First-principles data

Calculations on Ir(Rh) in Co1 Hf3 Rh2 [#123] (25% Ir) with PBEsol+DMFT (remark: doubtful: the result may owe much to the strain of another method's geometry) yield a highest long-lived on-site d-electron moment in the paramagnetic (PM) phase of 0.563 μB and a highest instantaneous on-site magnetic moment of the d electrons of 1.520 μB. Calculations on Fe1 Ta5(101) [#123] (12.1 Å film) with PBEsol+DMFT yield a highest long-lived on-site d-electron moment in the paramagnetic (PM) phase of 0.442 μB, a highest instantaneous on-site magnetic moment of the d electrons of 1.831 μB and a m*/m_band of 1.165. With PBEsol+DMFT, we obtain for Ga(Cr) in cubic CrN (1 in 16) (remark: not the ground state) a highest long-lived on-site d-electron moment in the paramagnetic (PM) phase of 2.661 μB and a highest instantaneous on-site magnetic moment of the d electrons of 2.912 μB. With PBEsol+DMFT, we obtain for RuAgCuO4 [Imma] a highest long-lived on-site d-electron moment in the paramagnetic (PM) phase of 2.294 μB and a highest instantaneous on-site magnetic moment of the d electrons of 2.621 μB. With PBEsol+DMFT, we obtain for A15 Cr3Ge a highest long-lived on-site d-electron moment in the paramagnetic (PM) phase of 0.192 μB and a highest instantaneous on-site magnetic moment of the d electrons of 1.961 μB. With PBEsol+DMFT, we obtain for Ba2 O6 Ru1 Zr1 [#139] a highest long-lived on-site d-electron moment in the paramagnetic (PM) phase of 1.687 μB and a highest instantaneous on-site magnetic moment of the d electrons of 2.049 μB. Calculations on Mo(In) in InGaO3 II (1 in 6) with PBEsol+DMFT yield a highest long-lived on-site d-electron moment in the paramagnetic (PM) phase of 2.810 μB and a highest instantaneous on-site magnetic moment of the d electrons of 2.968 μB. With PBEsol+DMFT, we obtain for Sn(Ga) (next to 8 Ga and 4 Mn) in Ga3 Mn2 [#83] (1 in 18) a highest long-lived on-site d-electron moment in the paramagnetic (PM) phase of 2.988 μB and a highest instantaneous on-site magnetic moment of the d electrons of 3.270 μB. Calculations on V(Ge) (q = 0) (site 2 of 3) in Fe6 Ge6 Mg1 [#191] (39-atom cell) with PBEsol+DMFT yield a highest long-lived on-site d-electron moment in the paramagnetic (PM) phase of 1.470 μB and a highest instantaneous on-site magnetic moment of the d electrons of 2.168 μB. Calculations on O1 Pb2 V6 [#164] with PBEsol+DMFT yield a highest long-lived on-site d-electron moment in the paramagnetic (PM) phase of 0.250 μB, a highest instantaneous on-site magnetic moment of the d electrons of 1.902 μB and a m*/m_band of 1.441. With PBEsol+DMFT, we obtain for Mg5MnS6 [C2/m] a highest long-lived on-site d-electron moment in the paramagnetic (PM) phase of 4.794 μB and a highest instantaneous on-site magnetic moment of the d electrons of 4.815 μB. With PBEsol+DMFT, we obtain for Ni1 Pt1 Sb4(110) [#10] (6.3 Å film) a highest long-lived on-site d-electron moment in the paramagnetic (PM) phase of 0.000 μB and a highest instantaneous on-site magnetic moment of the d electrons of 0.955 μB. Calculations on V(Rh) (q = 0) in Co5 Pt2 Rh1 [#139] (32-atom cell) with PBEsol+DMFT yield a highest long-lived on-site d-electron moment in the paramagnetic (PM) phase of 1.413 μB and a highest instantaneous on-site magnetic moment of the d electrons of 1.835 μB. Calculations on Au1 C2 Cr4 Ge1 [#187] with PBEsol+DMFT yield a highest long-lived on-site d-electron moment in the paramagnetic (PM) phase of 0.520 μB and a highest instantaneous on-site magnetic moment of the d electrons of 2.019 μB. With PBEsol+DMFT, we obtain for Cr1 P1 S3 Te1 [#12] a highest long-lived on-site d-electron moment in the paramagnetic (PM) phase of 3.181 μB and a highest instantaneous on-site magnetic moment of the d electrons of 3.394 μB. With PBEsol+DMFT, we obtain for Al1 Co3 [#225] a highest long-lived on-site d-electron moment in the paramagnetic (PM) phase of 1.590 μB and a highest instantaneous on-site magnetic moment of the d electrons of 1.868 μB.